Simulation summary

Within r2SCAN+rVV10 with HSE06 band edges, Cd replacing As (Cd_As) in alpha-As2Te3 (Wyckoff letter i, multiplicity 4, bonded to 6 Te, mean bond length 2.87 Å) (remark: this method missed its lab check) is found to have an upper limit of the stable charge-state range of 0.00 e and a lowest stable charge state of -1 e.

gaseous GeH(OMe)2 (name: hydridodimethoxogermanium) was studied in binary-encounter-Bethe (BEB) theory on G0W0 levels//ωB97X-D3(BJ) (remark: not checked against measurements), where its electron energy at the peak of the ionisation cross section equals 77 eV.

Within TASK, In_Si defect near the interface between amorphous SiO2 and the amorphous InGaZnO4 beneath it (within a-SiO2, 1.4 Å beyond interface 1, first shell of 4 O) (remark: one site in one model; one charge is only metastable; the same calculation in HSE06 missed its lab check) is found to have a thermodynamic transition level ε(+1/0) relative to the valence band maximum of amorphous InGaZnO4 of -0.06 eV and a thermodynamic transition level ε(0/-1) relative to the valence band maximum of amorphous InGaZnO4 of -0.26 eV.

A C atom (in a molecule with no bond to the surface; bonded to H, 2 C and Ru; one of 8 alike) of intact adsorbed Ru(EtCp)2 on amorphous HfO2 with 6.7 OH per nm² (coverage 0.84 per nm²) was studied in r2SCAN ΔSCF on r2SCAN+rVV10 geometries (remark: not checked against measurements; one small patch, and a learned potential made the glass), where its core-level C 1s binding-energy shift (relative to C bonded to H, 2 C and Ru in gaseous Ru(EtCp)2, a mean over 8 such atoms) equals -0.67 eV, its initial-state part of the C 1s shift (relative to C bonded to H, 2 C and Ru in gaseous Ru(EtCp)2, a mean over 8 such atoms) equals 0.23 eV and its final-state (screening) part of the C 1s shift (relative to C bonded to H, 2 C and Ru in gaseous Ru(EtCp)2, a mean over 8 such atoms) equals -0.90 eV.

Within hybrid DFT (HSE06), interstitial O near the a-HfO2/a-In3GaZn2O8 interface (1.4 Å into the amorphous HfO2 from interface 2, bonded to 2 Hf + 1 O at charge 0, bonded to 2 Hf + 1 Zn at charge -2, Fermi level at the VBM of amorphous In3GaZn2O8, against O2 molecules) (remark: one site in one model; the defect moves or rebonds away from this site; not converged with the cell's size; not checked against measurements) is found to have an E_form(q = -1) of 3.50 eV and an E_form(q = -2) of 4.56 eV.

an O dangling bond (backed by three Hf) with Cl in place of the O near the interface of amorphous HfO2 on monolayer WS2 (1.5 Å into the amorphous HfO2 from interface 2) was studied in r2SCAN+rVV10 (remark: one site in one model; not checked against measurements), where its passivation reaction energy (negative if exothermic) exchanging atoms with Cl2 molecules and O2 molecules (Fermi level at mid-gap of monolayer WS2) equals 0.29 eV.

Within hybrid DFT (HSE06), Mo on Ga's site in β-Ga2O3 (C2/m) (on the Ga site with 6 O neighbours at a mean 2.00 Å, net spin 2 μB at charge +1 and 3 μB at charge 0) (remark: the host also self-traps holes; such values missed their lab check) is found to have a PL band width W(0 K) for hole capture by the 0 state of 0.55 eV.

Within DFT (r2SCAN), diffusion of the Co vacancy along the coincidence interface of B20 CoSi(001) with Ti(0001) (6:15 interface supercell, azimuthal rotation 0°, misfit strain of 3.4% and -0.5% taken up by Ti) (remark: this method missed its lab check; an idealized interface; metastable, as the host can rebuild around the defect; the host has moments that may be an artifact; not relaxed in its magnetic state; the saddle's electronic state is unsure; r2SCAN probably overstates its magnetism; the interface was relaxed in a higher electronic state) is found to have a minimum migration barrier over directions, relative to the bulk value of -0.82 eV and a migration barrier in the easiest direction minus the bulk's, plus the segregation energy of -1.14 eV.

The O atom (of those within 4 Å) whose 1s level changes most at an O vacancy (charge +2) in amorphous oxide with a metal composition of In:Ga:Zn = 2:1:3 was studied in r2SCAN with a full core hole (remark: such values missed their lab check; a learned potential made the glass; some sites include a lasting rearrangement of the glass), where its site-averaged O K-edge XANES onset energy (30 sites, 0.25 Mb cross-section criterion, 1 eV broadening, energy scale aligned with the measured ZnO peak) equals 531.68 eV, its lowest O K-edge XAS onset energy among 30 sites (at a cross section of 0.25 Mb, broadened by 1 eV, aligned to the experimental ZnO peak) equals 530.97 eV, its maximum O K-edge absorption onset over 30 sites (cross-section threshold 0.25 Mb, 1 eV broadening, calibrated to the measured ZnO peak) equals 532.76 eV, its O K-edge onset std. dev. (1σ, 30 sites) equals 0.43 eV, its O K-edge XANES onset at 0.25 Mb (mean of the 3 sites with 3 In and 1 Zn nearest neighbours, broadened by 1 eV, energy scale aligned to the measured ZnO peak) equals 531.56 eV and its onset energy E_onset of the O K absorption edge at 0.25 Mb (average of the 5 sites with a first coordination shell of 1 In, 1 Ga and 2 Zn, 1 eV broadening, calibrated against the measured ZnO peak) equals 531.79 eV.

The band of the antisymmetric C-H stretch of CH3 bonded to Si (6 modes per cell) at the reacting site before the step O-SiMe3* + GaMe3 → O-GaMe2* + SiMe4 (earlier: SiMe3(NMe2) binds at O-H and loses NMe2 as HNMe2) on α-cristobalite SiO2(101) with 4.9 single silanols per nm² (1.6 nm² cell) was studied in DFT-PBEsol (remark: such values missed their lab check in r2SCAN+rVV10), where its intensity-weighted band centre (harmonic) equals 3036 1/cm.

A Ga–H defect pair (Ga_Mg–H_i) in B1 MgO (q = 0, C3v) was studied in RPBE at r2SCAN's lattice, where its hydrogen–gallium bond distance in the defect center equals 1.475 Å.

Within PBE0-D3(BJ)//ωB97X-D3(BJ), the protolytic elimination of HI from MoO2I2 + H2O2 to form MoO2(OOH)I in the gas phase (remark: the same calculation in ωB97M-V missed its lab check on transition metals' reaction enthalpies) is found to have an enthalpy change of the reaction at 298 K of 23.4 kJ/mol.